- singly negative NV centre in zinc-blende SiC subjected to a lattice strain of (+0.3, +0.3, +2) percent: r2SCAN with broken-symmetry determinants singlet energy relative to the triplet 0.20 eV
- NV⁻ in diamond with cap Ge and back Ge at (+2, +1.2, +2)% strain: r2SCAN with broken-symmetry determinants singlet energy relative to the triplet 0.076 eV